Task: estimate the r²SCAN result for tetragonal TiV$_{5}$B$_{8}$ (P-4m2, no. 115).
Answer: ρ$_{ph}$(300 K) along the best-conducting direction (r2SCAN) 13.39 μΩ·cm, ratio of the largest to the smallest principal resistivity calculated with r2SCAN 1.21, electrical resistivity due to phonon scattering at 77 K, calculated with Ziman's formula and the r2SCAN functional 0.52 μΩ·cm, relative temperature coefficient of the electron-phonon resistivity, d(ln ρ)/dT, at 300 K 0.504 % per K, electron transport lifetime τ$_{tr}$ at 300 K (Drude model, r2SCAN) 26.5 fs and unscreened plasma frequency ω$_{p}$ from the r²SCAN functional 3.49 eV

Task: estimate the r2SCAN+rVV10 result for Sr(NH3)2Te (Fddd).
Answer: formation energy -0.7 eV/atom

Q: What does r2SCAN+rVV10 give for tetragonal Rb$_{4}$O (I4/mmm, no. 139)?
A: The volume is 53 A^3/atom.

Task: estimate the r2SCAN+rVV10 result for gamma′-V$_{2}$O$_{5}$.
Answer: bulk elastic modulus 37 GPa
In experiments on V2O5 (Pmmn), the bulk modulus is 50 GPa.